First-principles data

DD-RSH-CAM gives substitutional iodine on the arsenic site in cubic ordered AlSb₀.₇₅As₀.₂₅ [P4̄3m] (ordered phase of the alloy) (remark: a further charge may be stable) a highest stable charge of 2 e and a lowest stable charge of 0.00 e.
r²SCAN+rVV10 with HSE06 band edges gives substitutional nickel on the molybdenum site in 2H-molybdenum(IV) selenide (remark: this method missed its lab check) a highest stable charge of 1 e.
DD-RSH-CAM predicts that substitutional bromine on the antimony site in tetragonal ordered AlSb₀.₅As₀.₅ [P4̄m2] (ordered phase of the alloy) (remark: a further charge may be stable) has a highest stable charge of 2 e and a lowest stable charge of 0.00 e.
DD-RSH-CAM gives substitutional nickel on the bismuth site in tellurobismuthite (dibismuth tritelluride) (remark: a further charge may be stable; this method missed its lab check) a highest stable charge of 0.00 e and a lowest stable charge of -1 e.
HSE06 hybrid DFT gives interstitial Zn in orthorhombic Sb2Se3 [Pnma] (remark: a further charge may be stable; a lower state may be missing; this method missed its lab check) a highest stable charge of 2 e and a lowest stable charge of 0.00 e.
DD-RSH-CAM gives interstitial argon in cubic ordered Ga₀.₂₅Al₀.₇₅P [P4̄3m] (ordered phase of the alloy) (remark: the carriers may be the host's own; a lower state may be missing; this method missed its lab check) a highest stable charge of 2 e and a lowest stable charge of 0.00 e.
DD-RSH-CAM gives substitutional cadmium on the titanium site in tetragonal barium metatitanate (remark: the perfect host is probably unstable at 0 K; a further charge may be stable) a highest stable charge of 0.00 e and a lowest stable charge of -2 e.
DD-RSH-CAM predicts that substitutional nickel on the aluminum site in cubic ordered In₀.₂₅Al₀.₇₅As [P4̄3m] (ordered phase of the alloy) (remark: this method missed its lab check) has a highest stable charge of 0.00 e and a lowest stable charge of -1 e.
r²SCAN with HSE06 band edges predicts that interstitial chromium in cubic ordered Mg₀.₁₂₅Zn₀.₈₇₅Se [F4̄3m] (ordered phase of the alloy) (remark: a lower state may be missing; a further charge may be stable) has a highest stable charge of 2 e and a lowest stable charge of 0.00 e.
DD-RSH-CAM predicts that substitutional iron on the aluminum site in cubic ordered Ga₀.₇₅Al₀.₂₅P [P4̄3m] (ordered phase of the alloy) (remark: this method missed its lab check) has a highest stable charge of 0.00 e and a lowest stable charge of -1 e.
DD-RSH-CAM predicts that substitutional boron on the aluminum site in monoclinic ordered Ga₀.₁₂₅Al₀.₈₇₅N [Cm] (ordered alloy, Wyckoff position 4b, coordinated by 4 N at an average distance of 1.89 Å) has a highest stable charge of 1 e.
HSE06 hybrid DFT gives Re on Al's site in In3AlAs4 [P-43m] (an ordered alloy) (remark: a charge may not be stable) a highest stable charge of 2 e.